DFT results

Compound  Symmetry  Case  Theory  Result
Rb2PdO2  Immm, #71  -  r²SCAN+D3(BJ)-ATM  enthalpy of formation -1.16 eV per atom
Ge3C  Imm2, #44  (010) surface, thickness t = 11.8 Å  GGA-PBEsol  surface energy σ 0.14 J m⁻²